Calculated properties

| formula | space group | system | method | result |
|---|---|---|---|---|
| tetragonal ZrCo2Si2 | I4/mmm | Ge atom occupying a Co lattice site, 1 out of 10 | PBEsol | energy of substitution 2.27 eV |
| monoclinic Sn2Ge6S4TeSe3 | Cm | - | PBEsol | average volume per atom 22.1 Å3/atom |